First-principles data

tetragonal InAgAu(100) surface [P4/nmm, tetragonal], 8.9 Å film / DFT (PBEsol) / work function: 4.3 eV
trigonal SnLu$_{2}$Cl$_{2}$ [P$\bar{3}$m1, trigonal], 2D sheet, 1 layer / GAM / work function: 3.6 eV
Ba4CaZn [P4/mmm], (101) surface, 8.0 Å film / DFT (r2SCAN) / work function: 2.4 eV
tetragonal SnNiHf$_{4}$(101) surface [P4/mcc, tetragonal], 8.4 Å film / DFT (PBEsol) / work function: 3.8 eV
tetragonal Al$_{5}$Ni$_{2}$Co$_{2}$Rh(110) surface [P4/mmm, tetragonal], 6.1 Å film / hybrid DFT (HSE06) (remark: doubtful) / work function: 4.9 eV
hexagonal Ta$_{2}$N(10$\bar{1}$1) surface [P$\bar{3}$1m, trigonal], 6.7 Å film / DFT (r2SCAN) / work function: 3.6 eV
orthorhombic Sc$_{3}$Se$_{2}$S(100) surface [Immm, orthorhombic], 3.7 Å film / hybrid DFT (HSE06) / work function: 3.2 eV
tetragonal Au$_{2}$PtMg$_{3}$(110) surface [P4/mmm, tetragonal], 4.5 Å film / DFT (r2SCAN) / work function: 3.8 eV
orthorhombic ZnAu$_{4}$Ge(010) surface [Fddd, orthorhombic], 8.9 Å film / hybrid DFT (HSE06) / work function: 4.9 eV
tetragonal PtVHf$_{2}$(110) surface [P4/mmm, tetragonal], 9.2 Å film / vdW-DF2 (remark: doubtful) / work function: 4.4 eV
tetragonal In$_{2}$Pd$_{4}$La(101) surface [I4/mmm, tetragonal], 4.4 Å film / OFR2 / work function: 4.3 eV
NiCO5 [P1], sheet, 2 layers / LDA+U (remark: doubtful: the run may have ended in a false, metastable or unconverged electronic or spin state) / work function: 6.1 eV
orthorhombic PdIrSi$_{2}$(010) surface [Pmc2$_{1}$, orthorhombic], 18.2 Å film / DFT (PBEsol) (remark: doubtful) / work function: 4.4 eV
tetragonal Ni$_{5}$Fe$_{4}$(100) surface [I4/mmm, tetragonal], 3.8 Å film / HISS / work function: 3.9 eV
orthorhombic Sn$_{2}$Al$_{2}$Ba$_{3}$(100) surface [Immm, orthorhombic], 6.9 Å film / hybrid DFT (HSE06) / work function: 2.6 eV
W2NiB2 [Immm], (010) surface, 9.1 Å film / DFT (r2SCAN) / work function: 5.1 eV